{"formula": "pyrite-type ZnS2", "case": "(001) facet, d_slab = 6.0 Å", "xc": "DFT-PBE", "E_vac − E_VBM [eV]": 5.2}
{"formula": "PdSbSe", "sg": "P213", "case": "(001) surface, 6.3 Å film", "xc": "DFT-PBEsol", "E_vac − E_VBM [eV]": 4.8}
{"formula": "SnPtS4", "case": "two-dimensional crystal", "xc": "HSE06@PBE", "E_vac − E_VBM [eV]": 6.6}
{"formula": "Sn2AsBr", "sg": "Pmn2_1", "case": "two-dimensional crystal, 1 ML", "xc": "vdW-DF-cx", "E_vac − E_VBM [eV]": 5.2}
{"formula": "β-NaFeO2-type MgSiN2", "case": "(010) facet, d_slab = 13.0 Å", "xc": "LAK", "E_vac − E_VBM [eV]": 5.7}
{"formula": "In2TeSe", "sg": "P6_3mc", "case": "two-dimensional crystal, 1 ML", "xc": "HSE06@PBE", "remark": "doubtful", "E_vac − E_VBM [eV]": 5.7}
{"formula": "Rh2O3(II)-type In2O3", "case": "(010) facet, d_slab = 8.3 Å", "xc": "DFT-r2SCAN", "E_vac − E_VBM [eV]": 6.5, "measured": "In2O3 (Ia-3): ionisation energy = 8.15 eV"}
{"formula": "nantokite (CuCl)", "case": "(110) facet, d_slab = 5.6 Å", "xc": "DFT-PBEsol", "E_vac − E_VBM [eV]": 5.4}
{"formula": "Li2CuAlAs2", "sg": "R3m", "case": "(11-20) facet, d_slab = 4.1 Å", "xc": "DFT-PBE", "E_vac − E_VBM [eV]": 3.8}
{"formula": "rutile GeO2", "sg": "P42/mnm", "case": "(001) surface, 5.8 Å film", "xc": "DFT-PBE", "E_vac − E_VBM [eV]": 8.0}
{"formula": "Mo3S4Te2", "case": "neutral V_{S} center (site 3 of 4) in a sheet, supercell of 27 atoms", "xc": "DFT (LDA)", "remark": "doubtful", "E_vac − E_VBM [eV]": 4.6}
{"formula": "scotlandite (PbSO3)", "case": "(010) facet, d_slab = 5.4 Å", "xc": "LAK", "E_vac − E_VBM [eV]": 6.5}
{"formula": "Hf3SSe3Te2", "sg": "Cm", "case": "two-dimensional crystal, 2-layer slab", "xc": "r2SCAN+D3(BJ)", "E_vac − E_VBM [eV]": 5.1}
{"formula": "Ge2TeS", "case": "two-dimensional crystal", "xc": "DFT-PBE", "E_vac − E_VBM [eV]": 4.5}
{"formula": "WTeS", "sg": "C2/m", "case": "sheet, 2 layers", "xc": "vdW-DF2", "E_vac − E_VBM [eV]": 4.8}
{"formula": "BN", "sg": "F-43m", "case": "(110) surface, 7.6 Å film", "xc": "DFT (LDA)", "E_vac − E_VBM [eV]": 6.8}
{"formula": "MoSeTe", "sg": "P-3m1", "case": "two-dimensional crystal, 1 ML", "xc": "HSE06@PBE", "remark": "doubtful", "E_vac − E_VBM [eV]": 4.9}
{"formula": "PbBr2", "sg": "Pnma", "case": "two-dimensional crystal, 3-layer slab", "xc": "r2SCAN+rVV10", "E_vac − E_VBM [eV]": 7.1}
{"formula": "t-HfO2", "case": "(100) facet, d_slab = 3.6 Å", "xc": "DFT-PBE", "E_vac − E_VBM [eV]": 6.0}
{"formula": "In3GaSe4", "sg": "Cm", "case": "sheet, 2 layers", "xc": "r2SCAN+D3(BJ)", "remark": "doubtful", "E_vac − E_VBM [eV]": 5.7}
{"formula": "Mg2Sb2Se3S3", "case": "two-dimensional crystal", "xc": "DFT-r2SCAN", "remark": "doubtful", "E_vac − E_VBM [eV]": 6.2}
{"formula": "Ga2Al2SiO8", "sg": "C2/m", "case": "(001) facet, d_slab = 7.5 Å", "xc": "DFT-PBEsol", "E_vac − E_VBM [eV]": 6.7}
{"formula": "Na3As-type Rb3As", "sg": "P6_3/mmc", "case": "(0001) facet, d_slab = 16.3 Å", "xc": "DFT-r2SCAN", "E_vac − E_VBM [eV]": 1.9}
{"formula": "wurtzite CdO", "case": "(11-20) facet, d_slab = 7.3 Å", "xc": "DFT-r2SCAN", "E_vac − E_VBM [eV]": 6.0}